Calculated properties

According to ωB97M-V/C-PCM//B3LYP-D4, the cleavage of the Si-N bond in Si(NHSiH3)3-NH2 (Si3N4 cluster model) by aqueous HF in the presence of H3PO4 (extra explicit H2O: 3, etchant: 1 mol/L, preassociated, mechanism: associative) (remark: this method missed its lab check; the change with temperature is unreliable; ωB97M-V's Si-N barriers are far below those from measured etch rates) has a log10 of the pseudo-first-order Eyring rate constant per bond in s⁻¹ at 80 °C and 1 mol/L preassociated etchant of 2.8 and a log10 of the pseudo-first-order Eyring rate constant per bond in s⁻¹ at 160 °C and 1 mol/L preassociated etchant of 4.8.